Computed values

- B on Si's site with added H near the interface of nitrided SiO2 on the polar faces of 4H-SiC, 3.7 Å inside 4H-SiC at interface 1 with nitrided SiO₂ (Si face, (0001)): DFT (r2SCAN) (remark: one site in one model; one charge is only metastable; the same calculation in HSE06 missed its lab check) Et − Ev (0/-1), 4H-SiC 2.97 eV